Q: What does HSE give for a vacancy–oxygen defect pair (V_N–O_N) in wurtzite GaN (charge +1, spin 1/2, about Cs symmetry, nucleus: Ga with 3 N at 1.94 to 1.98 Å, 2.91 Å from the atom with the most spin)?
A: The nuclear quadrupole coupling constant (NQCC) of gallium-69 is 33.6 MHz, the nuclear quadrupole coupling asymmetry η is 0.23, the N↑ − N↓ in the atom's Voronoi cell is 0.053 electrons, the site-projected net spin of s character (PAW sphere) is 0.002 electrons, the PAW-sphere p spin population of the atom is 0.007 electrons and the d-projected spin magnetization within the atom's PAW sphere is 0.010 electrons.

Task: estimate the r2SCAN+rVV10 result for NO* on rutile TiO2(110) chlorinated with 2.6 on-top and 2.6 bridging Cl per nm² (adsorbed as the whole molecule, 0.87 per square nanometre).
Answer: adsorbate charge state from Bader charge analysis (net charge, electron gain negative) 0.01 e, vacuum-level change caused by the adsorbate -0.17 eV and adsorbate magnetic moment, Hirshfeld spin analysis, magnitude 0.87 Bohr magnetons

Q: What does RPBE on rescaled r2SCAN geometries give for a freestanding 1.24-nm-thick (111)-oriented thin film of orthorhombic TiSi2 (Fddd) (cell setting a shortest and c longest, 20 layers thick, Si termination top and bottom with the cut 0.28 Å above the next Si layer, ordered adsorbed O at 4.4 nm⁻² on the top side only) (remark: this method missed its lab check on elements' work functions; partly reconstructed from the ideal cut)?
A: The work function Φ averaged over both faces is 4.95 eV.

Task: estimate the r²SCAN result for an O atom (bonded to 3 Ga; 3.22 Å from the defect) at an O vacancy with two H 3.4 and 5.8 Å away (charge +2; as one H on metal and a hydroxyl; the missing O was bonded to 2 Ga and 1 Zn; the metals nearest to the vacant site are Ga at 1.7 Å, Ga at 2.0 Å, Zn at 2.2 Å, Ga at 3.3 Å and Zn at 3.4 Å) in Ga-Zn-O in the amorphous phase (Ga:Zn at. ratio 2:1) (remark: not checked against measurements; a learned potential made the glass; includes a lasting rearrangement of the glass; without the cell's charged background, about 0.2 eV higher per unit of positive charge; with the core hole its sign may differ).
Answer: initial-state oxygen 1s core-electron binding energy minus its mean value in the film without defects 0.63 eV and defect-induced initial-state shift in the O 1s binding energy of the same atom 0.01 eV

Q: What does optB88-vdW//rev-vdW-DF2 give for SiH3CH3 adsorbed on Ni/Si-terminated NiSi(111) precovered with 1.9 acac per nm² (1.54 nm² cell, acac: acetylacetonate) (remark: the same calculation in rev-vdW-DF2 missed its lab check on clean surfaces; the clean surface's cell may differ in width)?
A: The change in adsorption energy relative to the clean surface (positive = weaker binding) is -0.09 eV.

Q: What does rev-vdW-DF2 give for the reaction Zr(Cp)* → Zr* + (Cp)* on Al-terminated D023-ZrAl3(110)?
A: The transition-state Zr–C bond length for the bond being broken is 3.96 angstrom, the abs(ν_imag) at the TS, rigid slab is 56 cm⁻¹, the net Bader charge of the adsorbate at the transition state is -0.14 e and the zero-point energy contribution to the forward activation barrier is -0.06 eV.

Task: estimate the transition-state theory with Eckart tunneling on CCSD(T)//ωB97X-D3(BJ) result for the reaction of MoClF3 with HF to form MoF4 and HCl in the gas phase (remark: the same calculation in ωB97M-V missed its lab check on rates; its basis overbinds saddles with such heavy atoms, so the barrier is probably too low).
Answer: log10(k_∞/cm³ molecule⁻¹ s⁻¹) at 100 °C -18.7, log10(k_∞/cm³ molecule⁻¹ s⁻¹) at 200 °C -17.5, log10(k_∞/cm³ molecule⁻¹ s⁻¹) at 300 °C -16.7 and log10(k_∞/cm³ molecule⁻¹ s⁻¹) at 400 °C -16.1

Q: What does r2SCAN on HSE06 geometries give for C on Si's site next to F on C's site in 4H-SiC (P63mc) (4H polytype, charge 0, spin 1/2, on the hexagonal site of Si and the quasi-cubic site of C, about Cs symmetry, nucleus: Si with 4 C at 1.88 to 1.91 Å, 2.8 Å from the atom with the most spin, mean of 2 alike) (remark: the isotropic part lacks core polarization)?
A: The A_iso(²⁹Si) is -24.3 MHz and the axial component b of the ²⁹Si hyperfine tensor (A∥ = a + 2b) is -1.91 MHz.

Task: estimate the r²SCAN result for W migration by the interstitial mechanism in ZrSiO4 (I41/amd) (path: the lowest for long-range travel along one line, charge +2) (remark: a change of spin could lower the barrier; the supercell may bias an open shell's anisotropy; not checked against measurements).
Answer: E_m(ΔV/V_0 = -1.5%, hydrostatic strain) 1.192 eV, E_m(ΔV/V_0 = +1.5%, hydrostatic strain) 1.052 eV, hopping barrier for (001) biaxial strain of -2% 1.408 eV, hopping barrier for (001) biaxial strain of +2% 0.811 eV, minimum hopping barrier among orientations at ε = -1% under uniaxial stress σ ∥ [100] 1.247 eV and minimum hopping barrier among orientations at ε = +1% under uniaxial stress σ ∥ [100] 1.098 eV

Q: What does r2SCAN+rVV10 on r2SCAN geometries give for one impact of a neutral 5 eV Cl atom on a-SiO2 surface at a free OH coverage of 1.4 per nm² (perpendicular impact, aimed 0.34 Å laterally from an O atom 0.6 Å beneath the top and 1.46 Å from a Si atom 1.2 Å beneath the top, 0 K slab, at the instant of greatest force on the projectile) (remark: not checked against measurements; one trajectory, not a mean; a learned potential made the glass)?
A: The potential energy referenced to the undisturbed surface and a distant projectile is 1.56 eV.

Task: estimate the B3LYP-D4/C-PCM result for the first transition state in the aqueous cleavage of the Zr-O bond of Zr(OH)3-OZr(OH)3 (a cluster model of ZrO2) by NH2OH (by its O) (3 further explicit waters, etchant at 1 mol/L, a path on which the metal first binds the new group; at this point: Zr-O forms and H transfer).
Answer: Zr-O bond distance (bond to the leaving group) 2.145 angstrom, imaginary frequency magnitude 116 cm⁻¹, Zr···O distance for the bond being formed 3.071 angstrom and angle between the incoming and leaving groups at the reaction center 73 °

Task: estimate the PBEsol (partly with r2SCAN force constants) + T-matrix and Boltzmann transport result for Zn-site K in B4 ZnO (q = -1, without phonon-carrier scattering, orientational average) (remark: the same calculation in r2SCAN missed its lab check on dopants that give free carriers; the defect's scattering is probably a little low).
Answer: lattice heat conductivity for 1 × 10¹⁷ defects per cubic centimetre at 300 K 46.3 W/(m K), lattice thermal conductivity at 300 K for a defect concentration of 1 × 10¹⁸ cm⁻³ 45.9 W/(m K), lattice thermal conductivity at 300 K for a defect concentration of 1 × 10¹⁹ cm⁻³ 42.4 W/(m K), κ_latt(300 K) at a defect concentration of 1×10²⁰ cm⁻³ 29.7 W/(m K) and phonon heat conductivity for 1 × 10²¹ defects per cubic centimeter at 300 K 12.8 W/(m K)

Task: estimate the HSE06 on r2SCAN geometries result for a Zn atom (bonded to 4 O at 1.88 to 2.24 Å) in amorphous oxide with a metal composition of In:Ga:Zn = 1:3:2 (sample 8, generated by quenching, no defect introduced) (remark: such values missed their lab check; a learned potential made the glass).
Answer: C_Q (e²qQ/h) of ⁶⁷Zn 34.4 MHz

Q: What does GGA-PBEsol give for HfO2:Ba (Pca2₁, 6.25% cation-site substitution, 3.12% of O sites vacant for charge balance) ((111) film, biaxial strain ε = 0%, one Hf30Ba2O62 quasirandom cell, lowest-lying unconstrained +P to −P path found, 32 f.u.) (remark: not checked against measurements)?
A: The polarization switching barrier is 26.1 meV per formula unit.

Q: What does G0W0@ωB97X-D3(BJ)//ωB97X-D3(BJ) give for gaseous Zr(NH2)(NMe2) (name: amido(dimethylamido)zirconium) (remark: not checked against measurements; a ground state's spin is unsure; spin-contaminated)?
A: The binding energy of occupied level 13, counted from the highest, with levels of like energy grouped is 23.0 eV, the binding energy of occupied level 14, counted from the highest, with levels of like energy grouped is 25.3 eV, the binding energy of occupied level 15, counted from the highest, with levels of like energy grouped is 27.1 eV and the binding energy of occupied level 16, counted from the highest, with levels of like energy grouped is 36.0 eV.

Task: estimate the r2SCAN molecular dynamics result for the recoil ejection of SiHCl from the surface of dimerized Si(100) (2×1) precovered with one H per dimer atom and loaded with an additional 2.5 HCl per nm² (T = 0 K, supercell area 1.18 nm², one trajectory following a 7.115 eV outward normal recoil of the whole SiHCl species, with its Si atom 3.12 Å deeper than the topmost atom and 2 Si–Si bonds to the surface).
Answer: outward z-displacement of SiHCl at time 191.17 fs 3.51 angstrom